Calculated properties

We ran HSE06 hybrid DFT on a Hf vacancy defect in monoclinic hafnium oxide (spin magnetic moments of 0 and 1 μB in charge states -2 and -3, respectively, metastable in charge state -2) (remark: one charge is never the lowest (negative U); one vibration describes it poorly; such values missed their lab check) and found that its effective phonon frequency ħΩ for charge state -2 in the -2/-3 configuration coordinate diagram is 42 meV, its HR factor, q = -3, starting at the q = -2 geometry is 160 and its effective phonon frequency ħΩ for charge state -3 in the -2/-3 configuration coordinate diagram is 27 meV.